Calculated properties

crystal, space group, case, method, mean electron effective mass [m_e]
trigonal ordered Ga₀.₅Al₀.₅N, P3m1, "+2.4% biaxial strain in the (0001) plane, other dimensions held", RPBE, 0.20